- Hf on Si's site near the interface of monoclinic HfO2(001) on amorphous SiO2, interface 2, depth 1.6 Å into a-SiO2, 4 oxygen neighbors: HSE06 (remark: one site in one model; this method missed its lab check) Fermi-contact term A_iso for Hf-177, atom of highest spin density, q = -1 476.4 MHz